Simulation summary

hydroxyl-covered hexagonal La₂O₃(0001) bearing 10.0 OH groups per square nanometer, surface O atom (bonded to 3 La, and to Al of the adsorbate; 0.8 Å below the adsorbate-free surface's top heavy atom) beside the adsorbed product of the step O-AlEt2* + H2O → O-AlEt(OH)* + C2H6 (earlier: AlEt3 monomer binds at O-H and loses Et as C2H6), areal coverage of 0.83 per square nanometer
functional: HSE06 ΔSCF on r2SCAN+rVV10 geometries
remark: its lab check passed, but had no case like this; one of several forms of this termination; the surface is metastable, as it has a lower form; the substrate's O line converged slowly; the product may have lower forms; a little less sure, as it converged slowly
ΔBE(O 1s) vs. the substrate peak: 0.83 eV

amorphous InGaZnO4 with 6.9 OH per nm², O atom (in C2H7O3Sn; bonded to C and Sn, and to Zn of the surface; accepting an H bond from O) of the adsorbed product of the step O-Sn(OMe)3* + H2O → O-Sn(OH)(OMe)2* + MeOH (earlier: Sn(OMe)4 monomer binds at O-H and loses OMe as MeOH), coverage 0.86 per nm²
functional: PBEsol ΔSCF on r2SCAN+rVV10 geometries
remark: not checked against measurements; one small patch, and a learned potential made the glass; the surface is metastable, as it has a lower form; the product may have lower forms
core-level O 1s binding-energy shift (relative to O bonded to C and Sn in gaseous Sn(OMe)4): -0.83 eV

amorphous In-Zn oxide (In:Zn = 2:1), O atom (of a hydroxyl; neighbours Zn at 2.06 Å (which has 4 O), In at 2.19 Å (6 O); H at 0.995 Å; 1.0 Å from the defect) at interstitial H (charge -1; as a hydroxyl; nearest metals Zn at 2.4 Å, In at 2.8 Å, In at 2.9 Å, In at 3.0 Å and In at 3.1 Å)
functional: HSE06 ΔSCF on r2SCAN geometries
remark: a learned potential made the glass; metals trap two of the electrons, and in HSE06 such forms are almost never as stable as charge +1; without the cell's charged background, about 0.2 eV higher per unit of positive charge
EB(O 1s) − ⟨EB(O 1s, defect-free film)⟩: 1.12 eV

bare, unpassivated amorphous Al₂O₃, O atom (bonded to C, and to Al of the surface) of intact adsorbed acetylacetone (enol), areal coverage of 0.90 per square nanometer
functional: r2SCAN ΔSCF on r2SCAN+rVV10 geometries
remark: not checked against measurements; one small patch, and a learned potential made the glass; at best metastable, as a reacted form is lower
O 1s binding energy shift relative to O bonded to C in gas-phase acetylacetone: 0.21 eV
initial-state part of the O 1s shift (relative to O bonded to C in gaseous Hacac): 0.68 eV
final-state shift ΔEf of the O 1s level relative to O bonded to C in gaseous 2,4-pentanedione: -0.47 eV

amorphous Ga₂O₃ (a-Ga₂O₃), O atom (neighbours Ga at 1.86 Å (which has 4 O), Ga at 1.87 Å (4 O), Ga at 1.90 Å (4 O)), non-defective cell, melt-quench realization 7
functional: LAK ΔSCF on r2SCAN geometries
remark: not checked against measurements; a learned potential made the glass
EB(O 1s) − ⟨EB(O 1s, defect-free film)⟩: 0.95 eV

Al2O3 on Ga-terminated GaAs(001), O atom (bonded to 1 Ga at 1.81 Å, 1 Al at 1.83 Å and 1 Mg at 1.94 Å; bonded to the added Mg; 0.3 Å into the amorphous Al2O3 from the interface) at a Ga dangling bond (backed by two As and one O) with Mg in place of the Ga (charge +2; 0.2 Å into the amorphous Al2O3 from the interface) in a stack
functional: r2SCAN ΔSCF on HSE06 geometries
remark: atoms' shifts narrowly missed their lab check; one small model of the interface; includes a wider rearrangement of the stack; atoms move off their sites; the defect has rebonded away from its first site
O 1s XPS peak shift toward higher binding energy from the average position inside the amorphous Al₂O₃ before the defect is introduced: -0.75 eV

bare In0.5Ga0.5As(110), O atom (in O2; bonded to O, and to As of the surface) of reacted O3 (split into O2 (on As and Ga) and O (on As and Ga)), coverage 0.69 per nm²
functional: PBEsol ΔSCF on r2SCAN+rVV10 geometries
remark: not checked against measurements; the alloy is an ordered stand-in; other products may be lower; less sure, as electrons probably drifted into a level that the hole pulls down
chemical shift ΔEb of the oxygen 1s binding energy relative to oxygen bonded to oxygen in O₃ vapour: -5.19 eV

amorphous In-Ga-Zn oxide (In:Ga:Zn = 5:1:6), random atom, defect-free
functional: LAK ΔSCF on r2SCAN geometries
remark: not checked against measurements; a learned potential made the glass
relative O 1s binding energy (O mean in the defect-free film set to zero), mean across the 10 sites with 3 In + 1 Zn coordination: -0.13 eV
ΔEB(O 1s) relative to the O average in the defect-free film (mean of the 3 sites coordinated to 4 In): 0.07 eV
mean shift in O 1s core-electron binding energy (ΔCEBE) across the 5 sites whose first coordination shell is 1 In, 1 Ga and 2 Zn, measured from the O average in the defect-free film: 0.26 eV
relative O 1s binding energy (O mean in the defect-free film set to zero), mean across the 3 sites with 1 In + 2 Zn coordination: -0.43 eV
relative O 1s binding energy (O mean in the defect-free film set to zero), mean across the 7 sites with 1 In + 3 Zn coordination: 0.09 eV
ΔEB(O 1s) relative to the O average in the defect-free film (mean of the 3 sites coordinated to 4 Zn): -0.17 eV

amorphous HfO₂ on an amorphous Al₂O₃ substrate, O atom (bonded to 3 Al at 1.75 to 1.95 Å; 2.4 Å from the defect's centre; 4.5 Å into the amorphous Al2O3 from the other interface) at interstitial H (charge -1; 4.7 Å into the amorphous Al2O3 from the interface) in a stack
functional: r2SCAN ΔSCF on HSE06 geometries
remark: atoms' shifts narrowly missed their lab check; one small model of the interface
O 1s chemical shift relative to the same atom in the absence of the defect: 0.14 eV

SiO₂ on Si₀.₇₅Ge₀.₂₅(110) biaxially strained to the Si lattice constant, O atom (bonded to 1 P at 1.59 Å and 1 Si at 1.60 Å with an angle of 159°; bonded to the added P; 3.9 Å into the amorphous SiO2 from the interface) at a Si dangling bond (backed by three O) with P in place of the Si (charge 0; 4.3 Å into the amorphous SiO2 from the interface) in a stack
functional: r2SCAN ΔSCF on HSE06 geometries
remark: atoms' shifts narrowly missed their lab check; one small model of the interface
O 1s XPS peak shift toward higher binding energy from the average position inside the amorphous SiO₂ before the defect is introduced: -0.21 eV

4H-SiC substrate with its polar faces covered by nitrided SiO₂, O atom (bonded to 3 Si at 1.72 to 1.83 Å; 4.4 Å from the defect's centre; 3.5 Å into the amorphous SiO2 from the interface at the C face (000-1) of 4H-SiC) at an O vacancy (charge +2; 4.3 Å into the amorphous SiO2 from the interface at the C face (000-1) of 4H-SiC) in a stack
functional: PBEsol ΔSCF on HSE06 geometries
remark: atoms' shifts narrowly missed their lab check; one small model of the interface; atoms move off their sites
O 1s XPS peak shift toward higher binding energy from the average position inside the amorphous SiO₂ before the defect is introduced: 3.09 eV
initial-state part of ΔEB(O 1s) w.r.t. the mean EB of interior sites in amorphous SiO₂ with the defect absent: 3.38 eV
O 1s CLS, screening part (ref. mean line inside defect-free a-SiO₂): -0.29 eV

indium gallium oxide (amorphous, 3 In per 1 Ga), O atom (neighbours Ga at 1.87 Å (which has 4 O), Ga at 1.92 Å (4 O), In at 2.33 Å (6 O), In at 2.34 Å (5 O); 2.58 Å from the defect) at an O vacancy (charge +2; the missing O was bonded to 2 In and 2 Ga; nearest metals Ga at 2.2 Å, Ga at 2.3 Å, In at 2.3 Å, In at 2.4 Å and Ga at 3.6 Å)
functional: LAK ΔSCF on r2SCAN geometries
remark: not checked against measurements; a learned potential made the glass; without the cell's charged background, about 0.2 eV higher per unit of positive charge
EB(O 1s) − ⟨EB(O 1s, defect-free film)⟩: 0.93 eV